Simulation summary

monoclinic ordered Hf0.25Zr0.75Se2 (space group No. 12) | PET-OMAD-S (machine-learned potential) | mean atomic volume: 24.9 Å3/atom
tetragonal Al2CoNi (space group No. 123) | DFT (PBEsol) | ρ: 6.191 g/cm3 | average distance from each atom to its closest neighbor: 2.457 Å | lattice constant a: 2.827 Å | c: 5.757 Å | avg. NN distance at the Al site (14 neighbors): 2.627 Å
rhombohedral ordered InAl0.5Ga0.5O3 (space group No. 146), -2% (0001) biaxial strain | DFT (PBE) | theoretical Eg (direct): 2.144 eV
trigonal ordered Cd2PbS2.5Te0.5 (space group No. 156) | revPBE | mh* (harmonic average over directions): 1.266 m₀